DFT results

NaLu2Se3 (space group P63/mmc)
functional: r²SCAN
volumetric mass density: 7.08 g/cm3
E$_{hull}$ (compound itself excluded from the hull): 28 meV atom⁻¹
atomization energy per atom: 4.75 eV per atom
total density of states (TDOS) at E$_F$: 0.21 per eV per atom

AgBi2Te4 (space group R-3m)
functional: LDA
volumetric mass density: 8.39 g/cm3
E$_{hull}$ (compound itself excluded from the hull): 28 meV atom⁻¹
total density of states (TDOS) at E$_F$: 0.69 per eV per atom

GaZrCl (space group P4/nmm)
functional: r²SCAN
volumetric mass density: 5.44 g/cm3
E$_{hull}$ (compound itself excluded from the hull): 290 meV atom⁻¹
atomization energy per atom: 4.29 eV per atom
total density of states (TDOS) at E$_F$: 0.30 per eV per atom

Zn$_{12}$As$_7$Te$_2$ (space group C2/m)
functional: r²SCAN
volumetric mass density: 5.61 g/cm3
E$_{hull}$ (compound itself excluded from the hull): 68 meV atom⁻¹
atomization energy per atom: 2.23 eV per atom
total density of states (TDOS) at E$_F$: 0.18 per eV per atom

Na$_{12}$(CN$_2$)$_5$ (space group C2/m)
functional: r²SCAN
volumetric mass density: 2.04 g/cm3
E$_{hull}$ (compound itself excluded from the hull): 27 meV atom⁻¹
atomization energy per atom: 4.17 eV per atom
total density of states (TDOS) at E$_F$: 0.05 per eV per atom

KScO$_2$ (space group Pna2$_1$)
functional: r²SCAN
volumetric mass density: 2.66 g/cm3
E$_{hull}$ (compound itself excluded from the hull): 92 meV atom⁻¹
atomization energy per atom: 5.57 eV per atom
expt.: KScO2 (α-NaFeO2 type, R-3m): density 3.46 g/cm³ (powder)

CuAlTe$_2$ (space group Pmc2$_1$)
functional: r²SCAN
volumetric mass density: 5.24 g/cm3
E$_{hull}$ (compound itself excluded from the hull): 11 meV atom⁻¹
atomization energy per atom: 3.42 eV per atom
expt.: CuAlTe2 (chalcopyrite, I-42d): density 5.5 g/cm³

Mg$_6$AsPN$_2$ (space group I$\bar{4}$2m)
functional: r2SCAN+rVV10
volumetric mass density: 3.19 g/cm3
E$_{hull}$ (compound itself excluded from the hull): 2 meV atom⁻¹
atomization energy per atom: 3.63 eV per atom

Ba$_2$PdGaO$_2$ (space group P4/nmm)
functional: r²SCAN
volumetric mass density: 6.67 g/cm3
E$_{hull}$ (compound itself excluded from the hull): 56 meV atom⁻¹
atomization energy per atom: 4.79 eV per atom
total density of states (TDOS) at E$_F$: 0.14 per eV per atom

MgIr3Ge2 (space group Pnma)
functional: r²SCAN
volumetric mass density: 13.39 g/cm3
E$_{hull}$ (compound itself excluded from the hull): 77 meV atom⁻¹
atomization energy per atom: 5.46 eV per atom
total density of states (TDOS) at E$_F$: 0.32 per eV per atom

TiTaNbC$_3$ (space group Imm2)
functional: r²SCAN
volumetric mass density: 9.12 g/cm3
E$_{hull}$ (compound itself excluded from the hull): 1 meV atom⁻¹
atomization energy per atom: 7.80 eV per atom
total density of states (TDOS) at E$_F$: 0.31 per eV per atom

RbNb$_4$O$_{10}$ (space group P$\bar{1}$)
functional: r²SCAN
volumetric mass density: 4.00 g/cm3
E$_{hull}$ (compound itself excluded from the hull): 29 meV atom⁻¹
atomization energy per atom: 6.47 eV per atom
total density of states (TDOS) at E$_F$: 0.15 per eV per atom